Calculated properties

r2SCAN+rVV10 gives K₂Ba₂Te₃ (space group I2₁3) a static k value of 10.9. r2SCAN predicts that Ba₃In₄O₉ (space group R32) has a total magnetic moment per atom of 0.00 μB/atom. HSE06 predicts that RbNa₂Al₄Hf₆N₁₃ (space group P3̄m1) has a calculated bandgap energy of 2.20 eV. r2SCAN+rVV10 gives GaAlN2 (space group I-42d) a modulus of rigidity (G) of 121 GPa and a modulus of elasticity in tension of 304 GPa. r2SCAN0 gives Sr₈Ca₇AuO₁₆ (space group P1̄) a total magnetic moment per atom of 0.00 μB/atom. r2SCAN predicts that Co₄IrPt₄ (space group I4/mmm) has a maximum atomic magnetic moment μ_max of 2.25 Bohr magnetons, a net magnetization of 1.03 T, a modulus of the electron spin polarization P(E_F) of 50 % and an energy of the lowest non-ferromagnetic order relative to the ferromagnetic state of 8 meV per magnetic atom. r2SCAN gives Fe₁₀BeSi₆ (space group P3̄1m) a ΔH_f of -0.22 eV per atom. r2SCAN predicts that Ti₂Ni₂Pt (space group I4/mmm) has a density ρ of 9.99 g/cc, a cohesive energy per atom of 5.53 eV per atom and a D(E_F) of 0.513 per eV per atom. HSE06 gives Bi₂TeO₆ (space group P2₁2₁2₁) a calculated bandgap energy of 3.77 eV. r2SCAN gives a Sc₂NSe(101̄4) slab (space group R3̄m) (remark: on (10−14), N next to Sc, H to N) a r²SCAN co-adsorption energy of adjacent NH₃ fragments of -0.81 eV. r2SCAN gives La₃NbO₇ (space group Cmcm) a density ρ of 6.27 g/cc, an energy relative to competing phases of -33 meV per atom and a cohesive energy per atom of 7.04 eV per atom. r2SCAN gives a ScTiFe₄Ge₂(110) slab (space group P4/mmm) (remark: perhaps lowered by a distortion) a specific surface energy of 1.44 J/m2.